Calculated properties

scalar-relativistic PBE0 run on isolated neutral He–Mo diatomic system, zero of energy at infinitely separated atoms, lowest electronic state obtained (remark: not checked against measurements) finished: interaction energy at a separation of 0.3 Å = 763.1 eV, interaction energy at a separation of 0.35 Å = 544.6 eV, interaction energy at a separation of 0.4 Å = 393.8 eV, interaction energy at a separation of 0.45 Å = 287.7 eV, interaction energy at a separation of 0.5 Å = 212.8 eV, interaction energy at a separation of 0.6 Å = 121.6 eV
r2SCAN+rVV10 run on freestanding (-111)-oriented monoclinic ZrO2 (P21/c) thin film with a thickness of 5 cation layers, after adsorption of 1 HCl per 44 Å² on each of the two surfaces (remark: not checked against measurements) finished: cation layer 1 effective coordination number (layers numbered from the surface, mean of top and bottom) = 6.3, cation layer 2 effective coordination number (layers numbered from the surface, mean of top and bottom) = 6.8, cation layer 3 effective coordination number (layers numbered from the surface, mean of top and bottom) = 6.7